DFT results

* NiSi2 [Fm-3m], -2.25% biaxial strain in the (110) plane, other dimensions held: WC density of states within about 0.2 eV of the Fermi energy 0.292 states/eV per atom, average band velocity magnitude at EF 6.195 10⁵ m/s
* TiNb2Pt [P42/mmc]: MS1 density of states within about 0.2 eV of the Fermi energy 0.671 states/eV per atom